First-principles data

(0 0 1)-oriented L10 CoNi surface / r2SCAN meta-GGA / surface energy 2.7 J/m²